Computed values

crystal, symmetry, case, theory, theoretical largest gap near E_F [eV], theoretical ε(lowest unoccupied) − ε(highest occupied) [eV]
GeHfMg₂O₆, "R3, rhombohedral", -, optB86b-vdW, 4.157, 4.157
ordered Ga₀.₅Al₀.₅N, "Pmc2₁, orthorhombic", "neutral interstitial hydrogen atom (Hᵢ), supercell of 32 atoms", PBE+D3(BJ), 1.166, 0.801